Calculated properties

| compound | system | method | result |
|---|---|---|---|
| activated complex through which TaH2(CH3O)3 and AlH3 exchange ligands in the gas phase to form TaH3(CH3O)2 and AlH2(CH3O) | singlet reaction channel | ωB97X-D3(BJ) | Al-O distance (forming bond) 2.37 Å; Al-O Mayer bond order (forming bond) 0.19 |
| transition state of the gas-phase ligand exchange Rh(hfac)(CO)2 + AlCl3 → RhCl(CO)2 + Al(hfac)Cl2 | singlet path, step 1 of 2; hfac: hexafluoroacetylacetonate | ωB97X-D3(BJ) | Al-O distance (bond that the reaction forms) 1.85 Å; Al-O Mayer bond order (bond that the reaction forms) 0.57 |